[r2SCAN+rVV10] fivefold-coordinated site on the α-AlF₃ (011̄2) surface, ligand transfer F* + Al(C2H5)3 → C2H5* + AlF(C2H5)2, which hands C2H5 to a top Al atom (originally bonded to 5 F), 1.92 nm² cell (remark: the product has a lower form): product-state length of the new C-Al bond = 1.98 angstrom